DFT results

Task: estimate the revPBE result for ordered Sn0.5Ge2.5N4 in Pm (remark: doubtful: it includes the strain energy of another functional's geometry).
Answer: ΔH_mix relative to Sn3N4 (P63/m) and Ge3N4 (P63/m) 33.65 meV per atom

Task: estimate the MS2 result for Sn5GeN8 in Pm (remark: doubtful: it includes the strain energy of another functional's geometry).
Answer: ΔH_mix relative to Sn3N4 (P63/m) and Ge3N4 (P63/m) 25.35 meV per atom